| crystal | space group | system | functional | remark | result |
|---|---|---|---|---|---|
| monoclinic Zr$_{2}$SeTe$_{3}$ | Pm | 2D form, 2L | r2SCAN+D3(BJ) | - | density of states N(E) averaged over approximately E$_{F}$ ± 0.2 eV 0.152 states/eV per atom |
| trigonal Au$_{3}$CuIn$_{2}$Sn$_{6}$(10$\bar{1}$0) surface | P$\bar{3}$m1 | 3.8 Å thick film | r2SCAN+D3(BJ) | - | density of states N(E) averaged over approximately E$_{F}$ ± 0.2 eV 0.576 states/eV per atom |
| rhombohedral BaMg$_{2}$Au(11$\bar{2}$0) surface | R3m | 7.2 Å thick film | PBEsol | - | density of states N(E) averaged over approximately E$_{F}$ ± 0.2 eV 0.623 states/eV per atom |
| MgRh2Bi4 | R-3m | (10-11) surface, 7.7 Å film | PBEsol | - | density of states N(E) averaged over approximately E$_{F}$ ± 0.2 eV 0.713 states/eV per atom |
| Au2Ag3 | Immm | (001) surface, 21.5 Å film | LDA | - | density of states N(E) averaged over approximately E$_{F}$ ± 0.2 eV 0.266 states/eV per atom |
| hexagonal Hf$_{4}$InGaN$_{2}$(11$\bar{2}$0) surface | P$\bar{6}$m2 | 8.0 Å thick film | HISS | doubtful | density of states N(E) averaged over approximately E$_{F}$ ± 0.2 eV 0.345 states/eV per atom |
| orthorhombic RuCoAl(001) surface | Cmcm | 8.5 Å thick film | PBEsol | - | density of states N(E) averaged over approximately E$_{F}$ ± 0.2 eV 1.148 states/eV per atom; spin polarization near the Fermi level -27.25 %; maximum local spin moment 1.613 μ_B |
| triclinic Ba$_{4}$Au$_{3}$ | P$\bar{1}$ | - | HSE06 | - | density of states N(E) averaged over approximately E$_{F}$ ± 0.2 eV 0.590 states/eV per atom |
| monoclinic HfTiSe$_{2}$Te$_{2}$ | Cm | 2D form, 1L | r2SCAN-L | - | density of states N(E) averaged over approximately E$_{F}$ ± 0.2 eV 0.250 states/eV per atom |
| tetragonal LaCoSb$_{2}$(101) surface | P4/nmm | 11.9 Å thick film | r²SCAN | - | density of states N(E) averaged over approximately E$_{F}$ ± 0.2 eV 0.430 states/eV per atom; spin polarization near the Fermi level -35.95 %; maximum local spin moment 1.484 μ_B |
| hexagonal CaYPd$_{4}$Al$_{2}$(11$\bar{2}$0) surface | P$\bar{6}$m2 | 8.6 Å thick film | PBEsol | - | density of states N(E) averaged over approximately E$_{F}$ ± 0.2 eV 0.505 states/eV per atom |
| orthorhombic Ta$_{5}$Ru(010) surface | Cmmm | 13.7 Å thick film | PBEsol | - | density of states N(E) averaged over approximately E$_{F}$ ± 0.2 eV 0.873 states/eV per atom |
| orthorhombic Sc$_{2}$Ag$_{2}$Al(110) surface | Cmmm | 12.6 Å thick film | PBEsol | - | density of states N(E) averaged over approximately E$_{F}$ ± 0.2 eV 0.959 states/eV per atom |
| RhPt4 | - | (110) film, about 9 Å thick ({210} on the underlying cubic axes), with Pd for the outermost Pt | PBEsol+SOC | - | density of states N(E) averaged over approximately E$_{F}$ ± 0.2 eV 1.634 states/eV per atom |
| tetragonal YHf$_{4}$Ru$_{5}$(110) surface | P4/mmm | 9.1 Å thick film | r²SCAN | - | density of states N(E) averaged over approximately E$_{F}$ ± 0.2 eV 0.707 states/eV per atom |
| TiMoSn | I4/mmm | (110) surface, 8.9 Å film | HSE06 | - | density of states N(E) averaged over approximately E$_{F}$ ± 0.2 eV 0.666 states/eV per atom |
| tetragonal Nb$_{2}$IrSi$_{2}$(100) surface | P4/mbm | 12.2 Å thick film | PBEsol | - | density of states N(E) averaged over approximately E$_{F}$ ± 0.2 eV 0.744 states/eV per atom |
| ScZr4N5 | I4/m | (110) surface, 5.1 Å film | PBEsol | - | density of states N(E) averaged over approximately E$_{F}$ ± 0.2 eV 0.273 states/eV per atom |
| hexagonal NbCu$_{2}$(11$\bar{2}$0) surface | P6/mmm | 10.6 Å thick film | HSE12s+SOC | - | density of states N(E) averaged over approximately E$_{F}$ ± 0.2 eV 0.607 states/eV per atom |
| rhombohedral LiRuO$_{3}$(11$\bar{2}$0) surface | R3c | 10.0 Å thick film | PBEsol | - | density of states N(E) averaged over approximately E$_{F}$ ± 0.2 eV 0.507 states/eV per atom |
| monoclinic PdNiSn$_{4}$(010) surface | P2$_{1}$/c | 13.9 Å thick film | HSE03 | doubtful | density of states N(E) averaged over approximately E$_{F}$ ± 0.2 eV 0.288 states/eV per atom |
| tetragonal MnPt$_{7}$Ge$_{2}$(100) surface | I4/mmm | 7.9 Å thick film | HSE06 | - | density of states N(E) averaged over approximately E$_{F}$ ± 0.2 eV 0.410 states/eV per atom; spin polarization near the Fermi level -5.41 %; maximum local spin moment 4.480 μ_B |
| rhombohedral Mg$_{2}$Pd$_{4}$AuBi(11$\bar{2}$0) surface | R$\bar{3}$m | 6.8 Å thick film | r²SCAN | - | density of states N(E) averaged over approximately E$_{F}$ ± 0.2 eV 0.550 states/eV per atom |
| tetragonal Mg$_{2}$Sc$_{2}$Pd(110) surface | I4/mmm | 9.2 Å thick film | PBEsol | doubtful | density of states N(E) averaged over approximately E$_{F}$ ± 0.2 eV 0.788 states/eV per atom |
| tetragonal SrInP(100) surface | P4/nmm | 6.4 Å thick film | PBEsol | - | density of states N(E) averaged over approximately E$_{F}$ ± 0.2 eV 0.411 states/eV per atom |
| trigonal V$_{3}$CoNi$_{2}$Si$_{3}$(11$\bar{2}$0) surface | P3m1 | 7.4 Å thick film | PBEsol | - | density of states N(E) averaged over approximately E$_{F}$ ± 0.2 eV 0.846 states/eV per atom |
| orthorhombic LaNiSnSi(001) surface | Cmcm | 4.3 Å thick film | SOGGA | - | density of states N(E) averaged over approximately E$_{F}$ ± 0.2 eV 1.135 states/eV per atom |
| tetragonal NbW$_{3}$Mo$_{2}$(110) surface | P4/mmm | 8.9 Å thick film | r²SCAN | - | density of states N(E) averaged over approximately E$_{F}$ ± 0.2 eV 0.633 states/eV per atom |
| trigonal VCl$_{3}$ (vanadium(III) chloride) | P$\bar{3}$1m | - | LDA | - | density of states N(E) averaged over approximately E$_{F}$ ± 0.2 eV 1.039 states/eV per atom; spin polarization near the Fermi level 100 %; maximum local spin moment 1.821 μ_B |
| LaScSe2 | R-3m | - | r2SCAN+D3(BJ)+SOC | - | density of states N(E) averaged over approximately E$_{F}$ ± 0.2 eV 0.579 states/eV per atom; ⟨v$_{F}$⟩ 5.465 10⁵ m/s |
| monoclinic NbW$_{2}$Mo$_{8}$(100) surface | C2/m | 11.2 Å thick film | r²SCAN | - | density of states N(E) averaged over approximately E$_{F}$ ± 0.2 eV 0.729 states/eV per atom |
| orthorhombic ScTe$_{2}$(100) surface | Immm | 11.7 Å thick film | HSE06 | doubtful | density of states N(E) averaged over approximately E$_{F}$ ± 0.2 eV 0.320 states/eV per atom |